Simulation summary

At the r²SCAN+U level, La2MgMoO6 (space group P-1, no. 2) shows a largest atomic moment of 1.07 μB, a magnetisation of 0.00 T and a lead of parallel spins over the best other order of -6 meV per magnetic atom.